First-principles data

Task: estimate the HSE06 on r2SCAN geometries result for an O atom (bonded to 1 Ga and 2 Zn; 3.42 Å from the defect) at an O vacancy holding one H (charge -1; as H on metal; the missing O was bonded to 3 Ga; nearest metals Ga at 1.5 Å, Ga at 1.9 Å, Ga at 2.0 Å, Zn at 2.5 Å and Zn at 3.4 Å) in amorphous gallium-zinc oxide (1:2 Ga:Zn) (remark: such values missed their lab check; a learned potential made the glass; it may ionize in a larger cell; metals trap two of the electrons, and in HSE06 such forms are almost never as stable as charge +1).
Answer: NQCC C_Q for ¹⁷O 5.46 MHz

Q: What does optB88-vdW on rev-vdW-DF2 geometries give for an ordered monolayer of the thiol C12H23F3S (R-SH → RS* + ½ H2, R = 12,12,12-trifluorododecyl) on bare (110) surface of NiAl (remark: not checked against measurements; a small difference, which magnifies errors)?
A: The ΔE_rxn per additional molecule for a coverage change from 2.89 to 3.46 nm⁻² (exothermic if negative) is -2.5 eV and the ΔE_rxn per additional molecule for a coverage change from 3.46 to 4.33 nm⁻² (exothermic if negative) is -2.0 eV.

Task: estimate the r²SCAN result for an O vacancy with added H near the interface of amorphous ZrO2 on amorphous SiO2 (0.3 Å into the amorphous ZrO2 from interface 1) (remark: one site in one model; a lower structure may be missing; the passivant doesn't stay bonded at the defect; includes a wider rearrangement of the stack; not checked against measurements).
Answer: binding energy (positive if bound) relative to interstitial H 4.0 Å into the amorphous SiO2, Fermi level at the VBM of amorphous ZrO2 0.89 eV

Task: estimate the r²SCAN result for a substitutional N impurity at the O site complexed with a substitutional Ca impurity at the Y site (N_O–Ca_Y) in cubic Y2O3 (global-minimum configuration found for each charge state) (remark: the supercell may bias an open shell's anisotropy; not checked against measurements).
Answer: minimum principal component of the elastic dipole tensor, charge state +1, Fermi level at the valence band maximum (positive for expansion) -2.6 eV, median eigenvalue of P_ij for q = +1 and E_F = E_v (positive = lattice expansion) 4.3 eV and maximum eigenvalue of the elastic dipole tensor P_ij for q = +1 and E_F = E_VBM (positive = expansive) 9.5 eV

Task: estimate the PBEsol result for polar Pca2₁ ZrO2 with cation-site Y and anion-site H fractions of 3.12% and 1.56% respectively (σ = 0, Zr31YO63H SQS (one configuration), homogeneous P reversal through P4_2/nmc) (remark: the same calculation in r2SCAN+rVV10 missed its lab check; real films switch at far lower fields).
Answer: E_c (intrinsic, max. path slope, forward) 9.6 MV/cm and backward-switching intrinsic E_c, from the steepest gradient of the energy–polarization path 9.2 MV/cm

Task: estimate the PBEsol on r2SCAN geometries result for V solute in ZrSi2 in Cmcm (rich limits from the elemental reference phases or the onset of spontaneous vacancy formation, neglecting secondary compound phases) (remark: not checked against measurements).
Answer: equilibrium interstitial diffusion activation energy Q in the Zr-rich limit, measured from its lowest-energy site 3.69 eV and equilibrium interstitial diffusion activation energy Q in the Si-rich limit, measured from its lowest-energy site 4.35 eV

Q: What does r2SCAN with HSE06 band edges give for a substitutional Mo impurity at the Ga site (Mo_Ga) in ordered Ga0.25Al0.75P in P-43m (alloy with ordered site occupancies) (remark: less sure for a partly filled d or f shell)?
A: The (0/+) thermodynamic transition level above the valence band edge is 1.47 eV, the donor ionization energy (0/+) is 0.84 eV, the acceptor ionization energy (−/0) is 2.10 eV and the (−/0) thermodynamic transition level below the conduction band edge is 0.20 eV.

Q: What does r²SCAN give for IrO2 in P42/mnm (rutile-type, (001)[010] shear, all other stress components relaxed) (remark: run without spin, though a magnetic state lies lower at the highest stress)?
A: The strain energy at 1.4% shear strain is 0.8 meV per atom, the strain energy at 3.5% shear strain is 4.8 meV per atom, the strain energy at 7% shear strain is 19.2 meV per atom, the strain energy at 10.5% shear strain is 43.5 meV per atom, the strain energy at 14% shear strain is 78.2 meV per atom and the strain energy at 17.5% shear strain is 123.8 meV per atom.